Computed values

ZnO (10-10), 11.2 Å film by MACE-MPA-0 (machine-learned potential) → surface energy per unit area 0.89 J/m²
TiSi2, (010) film, about 8 Å thick, with Ge for the outermost Si by DFT (LDA) → average distance from each atom to its closest neighbor 2.492 Å, thickness between the outermost atoms 7.333 Å, dNN between a substituted site and the rest of the film 2.512 Å
Pb3ZrTi2O9 in Pm by PBE0 → calculated widest DOS gap near the Fermi level EF 4.052 eV, calculated energy gap between occupied and unoccupied states 4.052 eV
InAlAsSb in Pm by PET-OMat-S+D3(BJ) (machine-learned potential) → formation energy per atom -0.13 eV atom⁻¹
Sb2SSeTe in R3m, No. 160, isolated sheet, 2 layers by PBE+D3(BJ) → cleavage energy 0.42 J/m²
rutile TiO2 in P42/mnm, (001) surface, 4.5 Å film by PW91 → electron affinity 4.18 eV; vs experiment: TiO2 (rutile, P42/mnm): electron affinity = 3.9 eV (approximate)
Sn2SeS3 in R-3m, No. 166, As replacing S, 1 in 12 by DFT-PBE → lattice constant a 7.612 Å, lattice parameter c 18.37 Å, average of the 3 shortest interatomic distances from the doping site 2.745 Å, relative change in volume per atom 0.765 %
RuNiSi2 in Pmn21, neutral Ru vacancy, 32-atom cell, from the pure elements by PET-OMat-S (machine-learned potential) → formation energy E_f 2.35 eV
Ga3AlAs2P2 in Cm, (010) surface, 7.9 Å film by DFT-r2SCAN → valence band maximum below the vacuum level 5.51 eV
Mg2SiGeN4 in Pc, No. 7 by revPBE → calculated VBM–CBM gap 3.70 eV
AlGa3N4 in Pm-3m by DFT (LDA) (remark: doubtful: it includes the strain energy of another functional's geometry) → enthalpy of mixing ΔH_mix from the Fm-3m end members AlN and GaN 25.95 meV atom⁻¹
In2Ga2SSe3 in Cm, No. 8, isolated sheet, 1 layer by r²SCAN+D3(BJ) → formation energy per atom -0.62 eV atom⁻¹
m-ZrO2 (001), 10.6 Å film by HSE06@PBE → calculated VBM–CBM gap 5.81 eV; vs experiment: bulk ZrO2 (monoclinic, P21/c): band gap = 5.83 eV (direct)
GaP by PET-OMat-S+D3(BJ) (machine-learned potential) → formation energy per atom -0.40 eV atom⁻¹; vs experiment: formation enthalpy = -24.8 kcal/mol, or -0.538 eV/atom (sphalerite, 298 K, from cell with red phosphorus, emf)
AlBN2 in R3m, No. 160, Ge replacing Al, 1 in 7 by DFT (LDA) (remark: doubtful) → total spin moment ms of the cell 0.000 μ_B, maximum atom-resolved spin moment 0.000 μ_B
BaSrMg2 in Cm, (010) surface, 8.1 Å film by DFT-PBE → DOS within ~0.2 eV of EF 0.983 states/eV per atom
Na4Br3Cl in Pm-3m, No. 221 by DFT-PBEsol → bulk modulus K 23 GPa
Ga2TeSe in P-3m1, No. 164, isolated sheet, 2 layers by r²SCAN+D3(BJ) → valence band maximum below the vacuum level 5.61 eV
D023 ZrAl3 by DFT-PBE → DOS within ~0.4 eV of EF 0.274 states/eV per atom
Ru3TiAl2 in P-3m1, No. 164 by PET-OMat-S (machine-learned potential) → Hill shear modulus 91.24 GPa, polycrystalline Young's modulus (Hill) 237.3 GPa, highest Γ-point phonon frequency of the simulation cell 316.9 cm^-1, enthalpy of mixing ΔH_mix from the Pm-3m end members RuAl and RuTi -47.61 meV atom⁻¹, ν_VRH 0.301, longitudinal wave velocity of the polycrystalline aggregate 6.310 km/s
NbSi3C4 in P3m1, No. 156, neutral interstitial Nb, 32-atom cell, from the pure elements by PET-OMat-S (machine-learned potential) → formation energy E_f 4.62 eV
Sn2S3Te in P3m1, No. 156, neutral S vacancy defect (site 2 of 3), 24-atom cell by PBE+D3(BJ) → DOS within ~0.4 eV of EF 0.280 states/eV per atom
HfTi2C3 in P-3m1 by DFT-PBE → lattice constant a 3.153 Å, lattice parameter c 7.687 Å, density 7.783 g/cc, average distance from each atom to its closest neighbor 2.213 Å, smallest interatomic separation 2.199 Å
beta-Co (001), 13.9 Å film by DFT-r2SCAN (remark: doubtful: it includes the strain energy of another functional's geometry) → surface energy per unit area 2.50 J/m²; vs experiment: Co (Fm-3m): mean surface energy = 2.282 J/m² (high temperature, near melting point)
Be2YNbSi2 (11-20) in P-3m1, No. 164, 5.6 Å film by DFT-r2SCAN → DOS within ~0.2 eV of EF 0.468 states/eV per atom
BeCo2Si (110) in Fm-3m, No. 225, 9.4 Å film by DFT-PBEsol → average distance from each atom to its closest neighbor 2.266 Å, slab thickness between the outermost nuclei 7.676 Å, smallest interatomic separation 2.229 Å
MgZnSe2 in P3m1 by DFT-PBE → calculated VBM–CBM gap 1.55 eV
SnGeO4 (110) in I41md, No. 109, 6.9 Å film by DFT (LDA) → electron affinity 6.56 eV
InBP2 (11-20) in R3m, No. 160, 5.4 Å film by DFT-PBEsol → electron affinity 4.10 eV
C15 ZrV2 in Fd-3m, No. 227, neutral vanadium antisite on the Zr site, 24-atom cell by DFT-PBEsol (remark: doubtful) → DOS within ~0.4 eV of EF 1.647 states/eV per atom
MgO (110), 4.5 Å film by HSEsol → valence band maximum below the vacuum level 5.50 eV; vs experiment: MgO (Fm-3m): ionisation energy = 6.7 eV (MIES)
tetragonal scheelite BiVO4 (001), 5.8 Å film by DFT (LDA) (remark: doubtful: it includes the strain energy of another functional's geometry) → surface energy per unit area 0.53 J/m²